Simulation summary

La21Zr15.8O63.2 glass by r2SCAN (remark: a learned potential made the glass) -> dielectric constant κ (static) 24.5
Si0.703N0.297:H glass (26 at.% H, 2.516 g/cc) by r2SCAN+rVV10 (remark: a learned potential made the glass) -> Young modulus 134 GPa, mean coordination number (MCN) 3.73, mean bond distance 2.017 Å, formation energy -0.258 eV per atom, P 6.1 GPa
Ta18.5Ti8.5Hf3.3O69.7 glass by r2SCAN with HSE06's shift (remark: a learned potential made the glass) -> theoretical band gap energy by the Tauc method 4.37 eV, n at 633 nm 2.157
iron-hafnium-cobalt-boron glass (57 at.% Fe, 13 at.% Hf, 10 at.% Co and 20 at.% B) by r2SCAN (remark: a learned potential made the glass) -> mass density (ρ) 9.025 g/cc, mean coordination number (MCN) 11.9, mean bond distance 2.536 Å, formation energy -0.0451 eV per atom
Si18.5B14.5Al3.3O63.7 glass by r2SCAN+rVV10 (remark: a learned potential made the glass) -> mass density (ρ) 2.112 g/cc, Young modulus 48.4 GPa, average cation CN 3.60, mean bond distance 1.546 Å, formation energy -2.81 eV per atom
germanium-antimony-selenium glass (31 at.% Ge, 24 at.% Sb and 45 at.% Se) by r2SCAN+rVV10 (remark: a learned potential made the glass) -> mass density (ρ) 5.041 g/cc, Young modulus 26.3 GPa, mean coordination number (MCN) 2.91, mean bond distance 2.570 Å, formation energy -0.0950 eV per atom
amorphous Hf74Al19Si7 oxide by r2SCAN (remark: a learned potential made the glass) -> dielectric constant κ (static) 16.0
amorphous Nb47Ge40Ti13 oxide by r2SCAN with HSE06's shift (remark: a learned potential made the glass) -> theoretical band gap energy by the Tauc method 4.39 eV, n at 633 nm 1.977